Simulation summary

Crystal	Symmetry	Case	Theory	Result
Fe2Mn3Pt	P-3m1, trigonal	(0001) biaxial strain, ε_∥ = -3.6%, ε_⊥ = 0	revTPSS	density of states within about 0.2 eV of the Fermi energy 0.679 states/eV per atom; electron spin polarization in an energy window around E_F 73.52 %; maximum local spin moment 2.637 μ_B
TiW2Cu	P4mm, tetragonal	-	vdW-DF3-opt2	density of states within about 0.2 eV of the Fermi energy 0.921 states/eV per atom; mean Fermi speed 2.464 10⁵ m/s
Al2RuCu2	I4/mmm, tetragonal	constrained to the Al2CoCu2 lattice	r²SCAN	density of states within about 0.2 eV of the Fermi energy 0.269 states/eV per atom
Cr4Fe	I4/m	-	r²SCAN	density of states within about 0.2 eV of the Fermi energy 0.799 states/eV per atom; electron spin polarization in an energy window around E_F 32.97 %; maximum local spin moment 2.392 μ_B